DFT results

According to SevenNet-0 (machine-learned potential), hexagonal AlAu2Ca (space group No. 194) has a c44 of 25.00 GPa and a Poisson's ratio from the Hill-averaged bulk and shear moduli of 0.346.
At the MACE-MPA-0 (machine-learned potential) level, La2Rh3Ge (space group P63/mmc) shows a c44 of 12.78 GPa, a Poisson's ratio from the Hill-averaged bulk and shear moduli of 0.390, a polycrystalline longitudinal sound velocity of 4.063 km s⁻¹, a polycrystalline transverse sound velocity of 1.726 km s⁻¹ and a θD from elastic constants of 216.2 K.